First-principles data

Q: What does RPBE give for cubic calcium titanium oxide?
A: The energy of formation is -2.89 eV per atom.
In the lab, CaTiO3 (Pnma) shows a formation enthalpy of -1660.6 kJ/mol, or -3.4422 eV/atom (298 K).

Task: estimate the LDA result for szomolnokite (FeSO4·H2O).
Answer: spin moment of Fe 3.27 μB